{"compound": "Sn4Cd4Sr3", "space_group": "Immm", "method": "r²SCAN", "ΔHf [eV/atom]": -0.52}